Computed values

- Co1 Si3 Th1 in #107, Al replacing Si (5-fold site), 1 in 15: vdW-DF-cx density of states within about 0.4 eV of the Fermi level 0.400 states/eV per atom
- Pb1 Se2 Ta1 in #187: PBEsol (remark: doubtful) density of states within about 0.4 eV of the Fermi level 0.379 states/eV per atom